* step in which adsorbed CHCHCHC and adsorbed O react to give adsorbed CCHCHC and adsorbed OH on Ir(111): RPBE//rev-vdW-DF2 Ea relative to separately adsorbed reactants 1.48 eV
* gaseous TaBr5, name: tantalum pentabromide: ωB97M-V//ωB97X-D3(BJ) Br 4p contribution to the orbital from which the electron is removed in vertical ionisation 99 %, r.m.s. radius of the orbital that loses an electron on vertical ionisation 2.3 Å
* isolated neutral Tc–Os diatomic system, lowest electronic state found, classical scattering by the repulsive part of the potential, Os striking Tc at rest, by laboratory energy: scalar-relativistic r2SCAN (remark: not checked against measurements) Sn at 294 eV 625 eV Å², Sn at 883 eV 1290 eV Å², Sn at 2943 eV 2590 eV Å², Sn at 8829 eV 4380 eV Å²
* gas-phase reaction LaCl3(SMe2) → LaCl3 + Me2S: CCSD(T)//PBE0-D3(BJ) (remark: not checked against measurements) bond dissociation energy at 298 K (as an enthalpy) 104.1 kJ/mol